DFT results

Within harmonic transition-state theory on optB88-vdW//rev-vdW-DF2, the reaction CpH* → (Cp)* + H* on Hf/N-terminated HfN(100) (remark: the same calculation in rev-vdW-DF2 missed its lab check on barriers; the program warned about an electronic state) is found to have a log10 of the rate constant of the forward reaction in s⁻¹ at 200 °C of 6.2, a log10 of the rate constant of the forward reaction in s⁻¹ at 300 °C of 7.5, a log10 of the rate constant of the forward reaction in s⁻¹ at 400 °C of 8.5, a log10(k$_{rev}$/s⁻¹) at 300 °C, per site at unit coverages of -0.4 and a log10 of the probability of reaction per surface impingement from the gas at 300 °C of 0.0.
SiHN(C(CH$_{3}$)(NCH$_{3}$))(CH$_{3}$)* → Me-amd* + SiH* on the Cu(111) surface (Me-amd: N,N'-dimethylacetamidinate) was studied in harmonic transition-state theory on RPBE//rev-vdW-DF2, where its log10 of the rate constant of the forward reaction in s⁻¹ at 200 °C equals 6.5, its log10 of the rate constant of the forward reaction in s⁻¹ at 300 °C equals 7.5, its log10 of the rate constant of the forward reaction in s⁻¹ at 400 °C equals 8.3 and its log10(k$_{rev}$/s⁻¹) at 300 °C, per site at unit coverages equals 9.9.
Within harmonic transition-state theory on rev-vdW-DF2, the reaction cyclo[CCHCHCHCHCH]* → CHCHCHCHCHC* on Ru/Si-terminated CsCl-type RuSi(110) (remark: this method missed its lab check on barriers) is found to have a log10 of the rate constant of the forward reaction in s⁻¹ at 200 °C of -2.6, a log10 of the rate constant of the forward reaction in s⁻¹ at 300 °C of 0.1, a log10 of the rate constant of the forward reaction in s⁻¹ at 400 °C of 2.0 and a log₁₀ of the backward rate constant k$_{b}$ (s⁻¹) at 300 °C of 8.5.
Within harmonic transition-state theory on r²SCAN+rVV10//rev-vdW-DF2, the reaction cyclo[CCCH(O)CHCHCH]* → CHCHCHCCCHO* on Ir(211) (remark: the same calculation in rev-vdW-DF2 missed its lab check on barriers) is found to have a log10 of the rate constant of the forward reaction in s⁻¹ at 200 °C of 4.7, a log10 of the rate constant of the forward reaction in s⁻¹ at 300 °C of 6.2, a log10 of the rate constant of the forward reaction in s⁻¹ at 400 °C of 7.3 and a log₁₀ of the backward rate constant k$_{b}$ (s⁻¹) at 300 °C of 2.8.